First-principles data

We ran PBEsol with a finer k-mesh on r2SCAN+rVV10 geometries on a shorted capacitor of polar (Pca21) Hf0.5Zr0.5O2 (001) between Ti-ended TiN(111) electrodes (8 cation planes thick, ordered alloy, rock-salt TiN strained to fit the film, abrupt single-domain model, polarization counted from cubic fluorite, with Y in place of all the outermost cations and 1/2 O removed for each outermost cation at its top interface, at the bottom electrode) (remark: the same calculation in r2SCAN+rVV10 missed its lab check; includes any change in the interface's bonding) and found that its ΔΦ_B for electrons (P away from electrode − P toward electrode) is 0.39 eV.
We ran PBEsol with a finer k-mesh on r2SCAN+rVV10 geometries on a shorted capacitor of polar (Pca21) ZrO2 (001) between W(110) electrodes (8 cation planes thick, bcc W strained to fit the film, abrupt single-domain model, polarization counted from cubic fluorite, with 1 O removed for each outermost cation at its top interface, at the bottom electrode) (remark: the same calculation in r2SCAN+rVV10 missed its lab check; includes any change in the interface's bonding) and found that its ΔΦ_B for electrons (P away from electrode − P toward electrode) is -0.49 eV.
We ran r2SCAN+rVV10 on a shorted capacitor of polar (Pca21) Hf0.5Zr0.5O2 (001) between Mo(110) electrodes (8 cation planes thick, ordered alloy, bcc Mo strained to fit the film, abrupt single-domain model, polarization counted from cubic fluorite, with 1 O removed for each outermost cation at its top interface, at the top electrode) (remark: this method missed its lab check; includes any change in the interface's bonding) and found that its ΔΦ_B for electrons (P away from electrode − P toward electrode) is 0.87 eV and its effective screening length λ_eff is 0.079 Å.